Compound, Symmetry, System, Functional, Remark, Result
an isolated pair of neutral O and Ti atoms, -, "lowest electronic state found, spin-unrestricted", scalar-relativistic r2SCAN, -, expectation value of S² (0.4 Å apart) 0.00; expectation value of S² (0.45 Å apart) 2.00; expectation value of S² (0.5 Å apart) 2.00; expectation value of S² (0.6 Å apart) 6.00; expectation value of S² (0.7 Å apart) 2.00; expectation value of S² (0.8 Å apart) 2.00
wurtzite Al0.67Sc0.33N doped with 12.5% Lu on the cation sites, -, "stress-free, one quasi-random Al26Sc16Lu6N48 cell", r2SCAN+rVV10, -, mean Bader charge of Al 2.49 e; mean Bader charge of Sc 1.88 e; mean Bader charge of Lu 1.93 e; mean Bader charge of N -2.22 e
ruthenium, P6_3/mmc, "unsupported (0001) film with a thickness of 1.71 nm, made, 8 atomic layers, with 7.9 N atoms/nm² adsorbed in an ordered layer on the top face, 300 K, current along [11-20]", PBEsol on rescaled r2SCAN geometries, not checked against measurements, ballistic conductance per width 26.0 G₀/nm; ballistic conductance per cross-sectional area 1.19 ×10¹⁵ S/m²; ratio to the bulk's ballistic conductance per area 0.807; ratio to the bulk's conductivity (at the same constant relaxation time) 0.556; ratio to the clean film's ballistic conductance (along the same crystal direction) 0.769
intermediate in the aqueous cleavage of the Si-C bond of SiF3-CH3 (a cluster model of a low-k organosilicate) by OH⁻, -, "no further explicit waters, etchant at 1 mol/L, associative path; at this point: adduct", B3LYP-D4/C-PCM, -, Si-C distance (bond to the leaving group) 1.871 Å; Si-O distance (new bond) 1.684 Å; angle between the new bond and the bond to the leaving group 124 degrees
bare monoclinic WO3(001), -, "ordered monolayer of the carboxylic acid C9H18O2 (R-COOH → RCOO* + H*, R = octyl, H* on a surface anion)", r2SCAN+rVV10 on rev-vdW-DF2 geometries, "this kind of calculation missed its lab check; at one density or more, protons moved, so the layer isn't quite the equation's product", packing density with the lowest energy per molecule (out of 1.84 and 3.69) 3.69 molecules/nm²
molecule of O2 occupying an interstice of an amorphous InGaZnO4 network quenched at 270 kelvin per picosecond, -, "at a site beside a void where it rests at charge 0 as a triplet O2 molecule, with O bonded to no metal, and O bonded to no metal, Fermi level at the conduction band minimum, against O2 gas", DFT-HSE06, "a learned potential made the glass; not checked against measurements, and a related check on crystals missed; without dispersion; one site in one model; includes a lasting rearrangement of the glass", formation energy (charge -1) 0.26 eV; formation energy (charge -2) -0.14 eV
Al0.67Sc0.33N in the sodium chloride structure with Mg occupying 12.5% of the cation positions and 4.17% of the N positions left vacant to balance the charge, -, "stress-free, one quasi-random Al26Sc16Mg6N46 cell", r2SCAN+rVV10, not checked against measurements, lattice constant a 4.263 Å
a 4-atom Ir cluster on bare ZrN(100), -, unreacted with the surface, r2SCAN+rVV10, this method missed its lab check, energy of the heaped or upright form less the flat-lying form -1.10 eV
interstitial O2 in an amorphous In–Ga–Zn oxide with atomic ratio In:Ga:Zn = 2:1:1, -, "at a site beside a void where it rests at charge 0 as a triplet O2 molecule, with O bonded to no metal, and O bonded to Zn at 2.49 Å", DFT-r2SCAN, "a learned potential made the glass; not checked against measurements, and a related check on crystals missed; one site in one model; includes a lasting rearrangement of the glass", transition level below conduction band (0/-2) 0.37 eV
*AlHCl → *AlCl + *H over Co(0001), -, -, rev-vdW-DF2, the saddle is mainly another motion than the bond's breaking, Al-H distance in the transition state (breaking bond) 1.61 Å; magnitude of the transition state's imaginary frequency (rigid slab) 89 cm-1; net Bader charge on the adsorbate in the transition state 0.50 e; zero-point correction to the forward barrier -0.02 eV
bare copper(111), -, "HfCl4 adsorbed on a full inhibitor layer of pyrrole (bound by pyrrole → C4H4N* + ½ H2; 4.0 per nm²), 1.48 nm² cell", r2SCAN+rVV10, "the inhibitors move aside, over an unknown barrier", shortest distance from the molecule's Cl to the surface's Cu 2.45 Å; shortest distance from the molecule's Hf to an inhibitor's N 2.21 Å; height of the precursor's Hf above the undisturbed layer's top heavy atom 0.2 Å; net Bader charge of the adsorbed molecule -0.07 e
perovskite-type CaZrO3, -, "(111) film at -2% biaxial strain, space group P21/c", HSE06 on r2SCAN+rVV10 geometries, not checked against measurements, theoretical band gap 5.64 eV
4H-SiC, P63mc, "P on C's site next to a vacancy of Si, on the hexagonal site of C and the quasi-cubic site of Si, net spin 1 μB at charge -2 and 0 μB at charge -3, in a metastable form at charge -3", DFT-HSE06, the same atoms are lower as another defect, transition level above valence band (-2/-3) 2.82 eV; transition level below conduction band (-2/-3) 0.33 eV
"isolated In atom on defective free-standing ML 1T-TiS2 (one V_S, upper S sublayer)", -, -, RPBE on r2SCAN+rVV10 geometries, not checked against measurements; a trap on the path costs more to leave, barrier to pass through the sheet from where it lands (from above) 2.57 eV; barrier to pass through the sheet from where it lands (from below) 2.88 eV
HfZrO4, Pc, "Ag migration by the interstitial mechanism, an ordered alloy, path: the lowest for long-range travel along one line, charge +2", DFT-HSE06, a rival form or path lies close; not checked against measurements, migration volume (positive if pressure raises the barrier) 4.3 Å³
D8m pentatungsten trisilicide, -, -, RPBE + Boltzmann transport, the same calculation in r2SCAN missed its lab check; the mean free path is too short for Boltzmann transport to be reliable, "electron mean free path at 295 K, as ρλ over the phonon-limited resistivity (along a) 2.85 nm; electron mean free path at 295 K, as ρλ over the phonon-limited resistivity (along c) 2.72 nm; current-weighted electron mean free path at 295 K (along a) 3.20 nm; current-weighted electron mean free path at 295 K (along c) 3.11 nm"
one added water molecule (whole or as two hydroxyls) in amorphous In-Ga oxide (In:Ga = 3:1), -, "at a site beside a void where it rests at charge 0 as two hydroxyls, with O bonded to Ga at 1.95 Å, In at 2.14 Å, In at 2.30 Å, and O bonded to Ga at 1.88 Å, In at 2.24 Å, Fermi level at the conduction band minimum, against water vapour", DFT-r2SCAN, "a learned potential made the glass; not checked against measurements, and a related check on crystals missed; without dispersion; one site in one model; includes a lasting rearrangement of the glass", formation energy (charge 0) -0.88 eV
wurtzite GaN, P63mc, "interstitial Pt, in its lowest form at each charge", DD-r2SCAN, not checked against measurements, transition level above valence band (+1/0) 1.43 eV; pressure coefficient of the transition level's height above the valence band (+1/0) 2 meV/GPa; pressure coefficient of the transition level's depth below the conduction band (+1/0) 35 meV/GPa
elementary step Ni(cyclo[C(CHCH3)CHCHCHCH])* → Ni* + cyclo[C(CHCH3)CHCHCHCH]* over NiAl(110) with mixed Al/Ni termination, -, -, harmonic transition-state theory on rev-vdW-DF2, this method missed its lab check on barriers; DFT didn't follow the whole path, "log10 of the forward rate constant in s⁻¹ (200 °C) -1.0; log10 of the forward rate constant in s⁻¹ (300 °C) 1.4; log10 of the forward rate constant in s⁻¹ (400 °C) 3.2; log10 of the backward rate constant in s⁻¹ (300 °C, per site at unit coverages) 10.1"
gas-phase electron-impact dissociative ionization Ga(OH)3 + e⁻ → OH⁺ + Ga(OH)2 + 2e⁻, -, -, ωB97M-V//ωB97X-D3(BJ), not checked against measurements, thermochemical threshold energy at 0 K 17.27 eV
ditungsten carbide, P-31m, "vacancy-assisted Ru migration, on W's site, paired with a vacancy of W", RPBE on r2SCAN geometries, not checked against measurements, solute-vacancy binding energy (positive if they attract) 0.37 eV
the gas-phase dissociation AsOF → AsO + F, -, -, ωB97M-V//ωB97X-D3(BJ), not checked against measurements, bond dissociation energy at 0 K 4.84 eV
corundum-type gallium(III) oxide, -, "Ta_Ga, charge +2, no free-carrier scattering, 1e20 defects/cm³", PBEsol (partly with r2SCAN force constants) + T-matrix and Boltzmann transport, the same calculation in r2SCAN missed its lab check on dopants that give free carriers; the defect's scattering is probably a little low, lattice thermal conductivity at 300 K (perpendicular to c) 12.1 W/(m K); lattice thermal conductivity at 300 K (along c) 12.7 W/(m K)
porous OSG (SiCOH) with CH3/Si = 2/3 (Si27C18O45H54 cell), -, "reaction Si-CH3 + NH3 → Si-NH2 + CH4 of one molecule with one Si-CH3 bond, at one 1.84 Å bond picked for a low transition state, with the attacked Si bonded to 3 O and 1 C, and the leaving C to 3 H and 1 Si at angles of 109°, 112° and 112° to the bond", PBE0-D3(BJ) on r2SCAN+rVV10 geometries, the same calculation in r2SCAN+rVV10 missed its lab check on reaction energies; the glass is a bond-switching model, "reaction energy (from the free gas and the empty glass, with the by-product removed to the gas, negative if favourable) -0.64 eV"
gas-phase dissociative electron attachment e⁻ + SnEtCl2 → SnEtCl⁻ + Cl, -, -, CCSD(T)//ωB97X-D3(BJ), not checked against measurements, thermochemical threshold energy at 0 K 1.30 eV
the gas-phase dissociation Ti(OtBu)⁺ (rearranged) → Ti⁺ + OtBu, -, -, ωB97M-V//ωB97X-D3(BJ), "not checked against measurements; unsure, as CCSD(T) disagrees", dissociation energy at 0 K 4.52 eV
amorphous HfO2 and amorphous SiO2 between TiN(001) electrodes with 1.7 more O per nm², -, O atom (bonded to 2 Si at 1.62 Å with an angle of 128°; 4.3 Å into the amorphous SiO2 from the electrode's outer plane) in a stack, LAK ΔSCF on r2SCAN geometries, atoms' shifts narrowly missed their lab check; one small model of the interface; the shift's zero is unsure by a few tenths of an eV; includes this model's interface dipole, core-level O 1s binding-energy shift (relative to the mean line 3 to 5.5 Å from the metal in the amorphous HfO2) 1.26 eV
amorphous In2O3 (a-In2O3), -, "O atom (bonded to 3 In at 2.08 to 2.20 Å) (the lower in coupling of 2 such), defect-free, quenched sample 1", DFT-r2SCAN, such values missed their lab check; a learned potential made the glass, quadrupole coupling C_Q of ¹⁷O 2.81 MHz; field-gradient asymmetry η 0.72
"second intermediate (IM2) in the aqueous-phase, H3PO4-promoted hydrolysis of the Si-N bond of silicon nitride modeled as the cluster Si(NH2)(OH)2-N(SiH3)2", -, "3 further explicit waters, etchant at 1 mol/L, associative path; at this point: adduct", ωB97M-V/SMD//B3LYP-D4, -, Si-N Wiberg bond order (bond to the leaving group) 0.67; intrinsic atomic orbital charge on the central Si 1.80 e; intrinsic atomic orbital charge on the leaving N -1.34 e
SbF3 crystal, -, "molecular crystal, space group Ama2, 2 formula units per primitive cell", r2SCAN+rVV10//rev-vdW-DF2, "the same calculation in rev-vdW-DF2 missed its lab check on differences between like compounds; the crystal's bond lengths may be wrong, to judge by measurements", static sublimation energy (no vibrations) 124.2 kJ/mol; sublimation enthalpy at 298 K 120.8 kJ/mol
fcc Cu(111) / Al3W-terminated P6322 Al5W(10-10) junction, -, "listed from the bottom up, matched at 8:1 surface cells, strained by up to 1.9%, each crystal's close-packed rows turned from the last one's by 8°", DFT-r2SCAN, an idealized interface, interlayer spacing (between the lower Cu and the upper Al5W) 0.85 Å; shortest Cu-Al distance (between the lower Cu and the upper Al5W) 2.38 Å; shortest Cu-W distance (between the lower Cu and the upper Al5W) 2.51 Å
the reactant complex of the gas-phase ligand exchange RuF5 + Si2H6 → RuHF4 + SiH3SiH2F, -, quartet, PBE0-D3(BJ)//ωB97X-D3(BJ), not checked against measurements, enthalpy at 298 K relative to the separated reactants -80.6 kJ/mol